Task: estimate the r²SCAN result for TiAg6Al [Pmm2].
Answer: density of states within about 0.2 eV of the Fermi level 0.401 states/eV per atom, spin polarisation near the Fermi level 23.54 % and largest spin moment on one atom 0.757 μB

Task: estimate the BEEF-vdW result for tetragonal Mn2Ag3 [I4/mmm] (remark: not the ground state).
Answer: density of states within about 0.2 eV of the Fermi level 0.544 states/eV per atom, spin polarisation near the Fermi level -43.95 % and largest spin moment on one atom 3.969 μB